First-principles data

Cd4Te3S [Pmm2] was studied in r2SCAN+rVV10, where its density equals 5.62 g/cm³, its energy above competing phases equals 21 meV/atom and its cohesive energy equals 2.55 eV/atom.
3R-AgGaO2 was studied in r²SCAN, where its density equals 7.27 g/cm³, its energy above competing phases equals -63 meV/atom and its cohesive energy equals 4.27 eV/atom.